Simulation summary

## bare zinc-blende ZnS(110), surface Zn atom (bonded to 3 S, and to O of the adsorbate; 0.3 Å below the adsorbate-free surface's top heavy atom) beside intact adsorbed EtOH, surface coverage 0.82 nm⁻²
PBEsol ΔSCF on r²SCAN+rVV10 geometries results
remark: its lab check passed, but had no case like this
Zn 2p3/2 CLS relative to the substrate component: -0.18 eV

## amorphous InGaZnO4 with 6.9 OH per nm², surface Zn atom (bonded to 5 O; 3.2 Å below the adsorbate-free surface's top heavy atom) beside the adsorbed product of the step O-H* + O-AlMeCl* → (O)2AlCl* + CH4 (earlier: AlMe2Cl monomer binds at O-H and loses Me as CH4), coverage 0.86 per nm²
HSE06 ΔSCF on r²SCAN+rVV10 geometries results
remark: its lab check passed, but had no case like this; one small patch, and a learned potential made the glass; the surface is metastable, as it has a lower form; the product may have lower forms
Zn 2p3/2 CLS relative to the substrate component: 0.21 eV

## hydroxylated (0001) surface of wurtzite ZnO with 5.6 bridging OH groups per nm², surface Zn atom (bonded to 4 O; 1.4 Å below the adsorbate-free surface's top heavy atom) beside the adsorbed product of the step OH* + NH3 → NH2* + H2O, surface coverage 0.92 nm⁻²
PBEsol ΔSCF on r²SCAN+rVV10 geometries results
remark: the slab has an unscreened polarization field; the slab's own field lowers the top's lines by roughly 0.2 eV against the substrate's; the product may have lower forms
Zn 2p3/2 CLS relative to the substrate component: 0.61 eV

## bare Ge(100), with buckled dimers (p(2×2)), Zn atom (bonded to 2 Ge of the surface) of the adsorbed product of the step ZnEt* → Zn* + Et* (earlier: ZnEt2 dissociates at its bond to Et), coverage 0.78 per nm²
PBEsol ΔSCF on r²SCAN+rVV10 geometries results
remark: not checked against measurements; the product may have lower forms
ΔE_B(Zn 2p3/2) relative to Zn bonded to 2 C in gas-phase DEZ: -1.58 eV

## hydroxylated hexagonal La2O3(0001), with 10.0 OH per nm², Zn atom (in C2H5Zn; bonded to C, and to 3 O of the surface) of the adsorbed product of the step O-H* + ZnEt2 → O-ZnEt* + C2H6, coverage 0.83 per nm²
PBEsol ΔSCF on r²SCAN+rVV10 geometries results
remark: not checked against measurements; one of several forms of this termination; the surface is metastable, as it has a lower form; the product may have lower forms; a little less sure, as it converged slowly
ΔE_B(Zn 2p3/2) relative to Zn bonded to 2 C in gas-phase DEZ: -3.54 eV

## bare monoclinic ZrO2(-111), Zn atom (bonded to 3 O of the surface) of the adsorbed product of the step ZnEt* → Zn* + Et* (earlier: ZnEt2 dissociates at its bond to Et), coverage 0.75 per nm²
PBEsol ΔSCF on r²SCAN+rVV10 geometries results
remark: not checked against measurements; the product may have lower forms; less sure, as electrons probably drifted into a level that the hole pulls down
ΔE_B(Zn 2p3/2) relative to Zn bonded to 2 C in gas-phase DEZ: -0.64 eV

## clean (110) surface of molybdenum, Zn atom (bonded to 2 C, and to 4 Mo of the surface) of intact adsorbed ZnMe2, surface coverage 0.89 nm⁻²
PBEsol ΔSCF on r²SCAN+rVV10 geometries results
remark: not checked against measurements; at best metastable, as a reacted form is lower
core-level Zn 2p3/2 binding-energy shift (relative to Zn bonded to 2 C in gaseous ZnMe2, after adding the adsorbate-free surface's work function): -2.67 eV